Calculated properties

ωB97M(2)//PBE0-D3(BJ) predicts that the gas-phase reaction Si(OiPr)4 + NH3 → Si(NH2)(OiPr)3 + iPrOH (remark: not checked against measurements) has a 298 K reaction enthalpy of 56.7 kJ mol⁻¹.

r²SCAN-D4//PBE0-D3(BJ) gives the gas-phase reaction Rh(hfac)(cod) + H2 → RhH(cod) + Hhfac (cod: 1,5-cyclooctadiene, hfac: hexafluoroacetylacetonato) (remark: not checked against measurements) a 298 K reaction enthalpy of 210.7 kJ mol⁻¹.

r²SCAN-D4//PBE0-D3(BJ) predicts that the gas-phase reaction Ge(hfac)2 + H2O → Ge(OH)(hfac) + Hhfac (hfac: hexafluoroacetylacetonato) (remark: not checked against measurements) has a 298 K reaction enthalpy of 20.2 kJ mol⁻¹.

ωB97M-V//PBE0-D3(BJ) gives the gas-phase reaction CH3C(CH3)C(CH3)CH3 → CH3C(CH2)C(CH3)CH3 + H (remark: not checked against measurements) a ΔH_r(T = 298 K) of 354.9 kJ mol⁻¹.

PBE0-D3(BJ)//ωB97X-D3(BJ) gives the metathesis reaction TiBr4 + BCl3 → TiBr3Cl + BBrCl2 in the gas phase (remark: not checked against measurements) a ΔH_r(T = 298 K) of 12.2 kJ mol⁻¹.

PW6B95-D3(BJ)//ωB97X-D3(BJ) gives the protonolysis reaction TaBr5(g) + CH3OH(g) → Ta(CH3O)Br4(g) + HBr(g) (remark: the same calculation in ωB97M-V missed its lab check on transition metals' reaction enthalpies) a ΔH_r(T = 298 K) of -36.3 kJ mol⁻¹.

r²SCAN-D4//PBE0-D3(BJ) predicts that the gas-phase reaction InEt2(hmds) + HF → InEt2F + SiMe3(NHSiMe3) (hmds: bis(trimethylsilyl)amido) (remark: not checked against measurements) has a 298 K reaction enthalpy of -55.4 kJ mol⁻¹.

rev-vdW-DF2//PBE0-D3(BJ) predicts that the gas-phase reaction MoO2(acac)2 → MoO2(acac) + acac (acac: acetylacetonate) (remark: not checked against measurements) has a ΔH_r(T = 298 K) of 328.5 kJ mol⁻¹.

PBE0-D3(BJ) predicts that the gas-phase reaction Sr(NEtMe)2 → SrH(NEtMe) + MeN=CHMe (remark: not checked against measurements) has a 298 K reaction enthalpy of 158.5 kJ mol⁻¹ and a molar reaction entropy Δ_rS_m at 298 K and 1 bar of 186 J/(mol K).

PW6B95-D3(BJ)//ωB97X-D3(BJ) predicts that the gas-phase reaction MoOCl4 + Si(CH3)(OSiH3)3 → MoO(CH3)Cl3 + SiCl(OSiH3)3 (second reactant: a molecular model of a methyl; surface modeled: a low-k organosilicate) (remark: not checked against measurements) has a ΔH_r(T = 298 K) of 1.7 kJ mol⁻¹.

PBE0-D3(BJ)//ωB97X-D3(BJ) predicts that the gas-phase reaction Hf(CH3O)(MeCp)2(CH3) + Si(OH)(NH2)3 → Hf(OSi(NH2)3)(CH3O)(MeCp)(CH3) + MeCpH (second reactant: a molecular model of a silanol on nitride; surface modeled: silicon nitride; MeCpH: 1-methylcyclopentadiene) (remark: not checked against measurements) has a ΔH_r(T = 298 K) of -21.7 kJ mol⁻¹.

ωB97M-V//ωB97X-D3(BJ) gives the gas-phase reaction Al(CH3)3 + cyclo[OSiH2OSiH2] → Al(OSiH2OSiH2CH3)(CH3)2 (second reactant: a molecular model of a siloxane ring of two Si; surface modeled: silica) (remark: not checked against measurements; the new group bends back onto the metal, which a surface may not allow) a ΔH_r(T = 298 K) of -196.7 kJ mol⁻¹, a Gibbs free energy change for the reaction at 100 °C and 1 bar of -140.4 kJ mol⁻¹, a Gibbs free energy change for the reaction at 200 °C and 1 bar of -124.8 kJ mol⁻¹, a Gibbs free energy change for the reaction at 300 °C and 1 bar of -109.3 kJ mol⁻¹ and a Gibbs free energy change for the reaction at 400 °C and 1 bar of -93.8 kJ mol⁻¹.

r²SCAN-D4//ωB97X-D3(BJ) predicts that the gas-phase conversion of NbF5 to Nb(SiCl3)F4 via silylation by Si2Cl6 with release of SiCl3F (remark: not checked against measurements) has a ΔH_r(T = 298 K) of 23.6 kJ mol⁻¹.

r²SCAN-D4//PBE0-D3(BJ) predicts that the gas-phase reaction CH3C(O)NCH2 → CH2NCO + CH3 has a ΔH_r(T = 298 K) of 242.2 kJ mol⁻¹.

ωB97M-V//ωB97X-D3(BJ) gives the metathesis reaction HfCl4 + AlI3 → HfCl3I + AlClI2 in the gas phase (remark: not checked against measurements) a ΔH_r(T = 298 K) of 6.5 kJ mol⁻¹, a Gibbs free energy change for the reaction at 100 °C and 1 bar of -0.9 kJ mol⁻¹, a Gibbs free energy change for the reaction at 200 °C and 1 bar of -2.9 kJ mol⁻¹, a Gibbs free energy change for the reaction at 300 °C and 1 bar of -4.8 kJ mol⁻¹ and a Gibbs free energy change for the reaction at 400 °C and 1 bar of -6.8 kJ mol⁻¹.

r²SCAN-D4//PBE0-D3(BJ) predicts that the gas-phase reaction InBr3 + H2S → InBr2(SH) + HBr (remark: not checked against measurements) has a 298 K reaction enthalpy of 36.2 kJ mol⁻¹.

rev-vdW-DF2//PBE0-D3(BJ) gives the gas-phase reaction Al(N(CH3)2)2(Me-amd) → Al(N(CH3)2)2 + Me-amd (Me-amd: N,N'-dimethylacetamidinate) (remark: not checked against measurements) a ΔH_r(T = 298 K) of 452.8 kJ mol⁻¹.

PBE0-D3(BJ)//ωB97X-D3(BJ) gives the gas-phase reaction WCl5 + cyclo[OSiH2OSiH2OSiH2] → W(OSiH2OSiH2OSiH2Cl)Cl4 (second reactant: a molecular model of a siloxane ring of three Si; surface modeled: silica) (remark: not checked against measurements; the new group bends back onto the metal, which a surface may not allow; strong spin-orbit coupling is left out; the bond is only partly broken in the product) a ΔH_r(T = 298 K) of -59.0 kJ mol⁻¹.

PBE0-D3(BJ)//ωB97X-D3(BJ) predicts that the gas-phase conversion of TaI5 to Ta(SiHCl2)I4 via silylation by SiH2Cl2 with release of HI (remark: not checked against measurements) has a ΔH_r(T = 298 K) of 85.3 kJ mol⁻¹.

r²SCAN-D4//PBE0-D3(BJ) gives the gas-phase reaction SiH3(NSi2H6) + HF → SiH2F(NSi2H6) + H2 (NSi2H6: disilylamido) a 298 K reaction enthalpy of -142.2 kJ mol⁻¹.

rev-vdW-DF2//PBE0-D3(BJ) gives the gas-phase reaction HfF3 → HfF2 + F (remark: not checked against measurements) a ΔH_r(T = 298 K) of 669.5 kJ mol⁻¹.

ωB97M-V//PBE0-D3(BJ) gives the gas-phase reaction CH2CCHC(CH2)OH → CH2C(OH)CHCCH + H (remark: not checked against measurements) a ΔH_r(T = 298 K) of 350.9 kJ mol⁻¹.

r²SCAN-D4//PBE0-D3(BJ) predicts that the gas-phase reaction GaMe2(tBu) → GaHMe2 + Me2C=CH2 (remark: not checked against measurements) has a 298 K reaction enthalpy of 82.7 kJ mol⁻¹.

PBE0-D3(BJ)//ωB97X-D3(BJ) gives the gas-phase oxidative addition RhCp + H2O → RhHCp(OH) (remark: the same calculation in ωB97M-V missed its lab check on transition metals' reaction enthalpies) a ΔH_r(T = 298 K) of -99.0 kJ mol⁻¹.